HSE06 hybrid DFT gives the point defect Co_La in hexagonal La₂O₃ (remark: less sure for a partly filled d or f shell; r2SCAN misplaces the host's 4f levels; the carriers may be the host's own; a charge may not be stable; the host's gap may be too narrow; this method missed its lab check) a (4+/3+) level relative to the valence band maximum of 0.70 eV and a (4+/3+) level's depth below the conduction band minimum of 4.54 eV.
HSE06 hybrid DFT gives the point defect Li_Ce in ceria (CeO₂) (Fm3̄m, cubic) (remark: r2SCAN misplaces the host's 4f levels; the host's gap may be too narrow) a (3+/+) level relative to the valence band maximum of 0.86 eV, a (3+/+) level's depth below the conduction band minimum of 2.77 eV, a (+/0) level relative to the valence band maximum of 1.08 eV, a donor ionization energy (+/0) of 2.55 eV, a (0/3-) level relative to the valence band maximum of 1.75 eV and a (0/3-) level's depth below the conduction band minimum of 1.87 eV.
DD-r2SCAN predicts that the Si_Ga-Li_Zn complex in ZnGaInO₄ (P2/m, monoclinic) (no cation disorder, net spin moment per supercell 1 μB in charge state +1 and 0 μB in charge state 0) has a (+/0) level relative to the valence band maximum of 1.09 eV and a donor ionization energy (+/0) of 3.00 eV.
HSE06 hybrid DFT predicts that I on Sb's site in AlSb (F-43m) (remark: spin-orbit coupling matters here, and is left out; a charge may not be stable) has a (0/2-) level relative to the valence band maximum of 1.75 eV and a (0/2-) level's depth below the conduction band minimum of 0.00 eV.
HISS predicts that the point defect C_O in bixbyite In₂O₃ (spin state with total moment 0 μB for defect charge +6 and 1 μB for defect charge +5) (remark: it has rearranged away from the named sites; one charge is never the lowest (negative U); an unsure charge correction; this method missed its lab check) has a (6+/5+) level relative to the valence band maximum of 2.20 eV and a (6+/5+) level's depth below the conduction band minimum of 1.34 eV.
G₀W₀@r2SCAN + r2SCAN+rVV10 relaxation energies gives the point defect Si_S in 1T-HfS₂ (P3̄m1, trigonal) (remark: a charge may not be stable; a doubtful quasiparticle; not converged with the cell's size; not checked against measurements) a (-/2-) level relative to the valence band maximum of 1.96 eV.
HSE06 hybrid DFT gives a vacancy of Se next to a vacancy of Zn in zinc-blende ZnSe (F-43m) (in its lowest form at each charge) (remark: not checked against measurements) a (0/2-) level relative to the valence band maximum of 2.17 eV, a pressure coefficient of ε(0/-2) − E_V of -128 meV/GPa and a pressure dependence of the (0/-2) level depth below E_C, d(E_C − E_T)/dP of 200 meV/GPa.
DD-r2SCAN predicts that the point defect Taᵢ in hexagonal GaN (net spin moment: 1 μB for charge +4, 0 μB for charge +3, metastable defect configuration for charge +4) (remark: the same atoms are lower as another defect; an unsure charge correction) has a (4+/3+) level relative to the valence band maximum of 0.97 eV and a (4+/3+) level's depth below the conduction band minimum of 2.73 eV.
HSE06 hybrid DFT predicts that the point defect Rh_Hf in ordered Hf₀.₅Zr₀.₅O₂ (Pc, monoclinic) (net spin moment: 1 μB for charge -4, 0 μB for charge -5, metastable defect configuration for charge -5) (remark: it has rearranged away from the named sites; one charge is never the lowest (negative U)) has a (4-/5-) level relative to the valence band maximum of 5.09 eV and a (4-/5-) level's depth below the conduction band minimum of 0.53 eV.
r2SCAN with HSE06 band edges gives the point defect Br_N in cubic BN (remark: a charge may not be stable; the host's gap may be too narrow) an acceptor ionization energy (0/-) of 5.75 eV and a (0/-) level's depth below the conduction band minimum of 0.04 eV.
r2SCAN meta-GGA predicts that the point defect As_O in monoclinic ZrO₂ (P2₁/c, monoclinic) (at the O site with 3 Zr neighbors (average distance 2.09 Å), spin moment 0 μB in the +5 charge state and 1 μB in the +4 charge state, with the +4 charge state in a metastable structure) (remark: it has rearranged away from the named sites; one charge is never the lowest (negative U); this method missed its lab check) has a (5+/4+) level relative to the valence band maximum of 2.03 eV and a (5+/4+) level's depth below the conduction band minimum of 2.12 eV.
r2SCAN with HSE06 band edges gives the point defect Pd_Te in α-TeO₂ (P4₁2₁2, tetragonal) (remark: less sure for a partly filled d or f shell; a charge may not be stable; the carriers may be the host's own; the host's gap may be too narrow) a (3-/4-) level relative to the valence band maximum of 3.94 eV and a (3-/4-) level's depth below the conduction band minimum of 0.23 eV.